Calculated properties

Compound, System, Method, net spin magnetic moment per cell [μB], Maximum site-projected spin moment [μB]
CaTlI3, "Hg substituting for Tl in a sheet, 1 in 6", LDA, 1, 0.456